DFT results

formula	space group	theory	result
BaPd3In2	Cmcm	r²SCAN	Im ε_inter at ħω = 3 eV 7.6; Im ε_inter at ħω = 5 eV 4.0
Ca3Mg7Zn4 intermetallic	C2/m, No. 12	r²SCAN	Im ε_inter at ħω = 0.5 eV 122; Im ε_inter at ħω = 0.75 eV 63; Im ε_inter at ħω = 1 eV 39; Im ε_inter at ħω = 1.25 eV 27; Im ε_inter at ħω = 1.5 eV 17; Im ε_inter at ħω = 2 eV 9.1